First-principles data

compound; space group; case; theory; result
Ca4PtBiO; I4mm; neutral O vacancy, 35-atom cell; DFT-r2SCAN; "mean outward shift of the defect site's first shell of neighbours 0.118 Å; largest shift of a host atom 0.157 Å"
FePtPd2Ni4; Pmmm; neutral Fe-on-Ni antisite (next to 4 Ni, 4 Pd and 4 Pt), 32-atom cell; DFT-r2SCAN; "density of states within about 0.4 eV of the Fermi level 0.870 states/eV per atom; spin polarisation near the Fermi level -63.00 %; net spin moment of the cell 31.51 μB; largest spin moment on one atom 3.300 μB"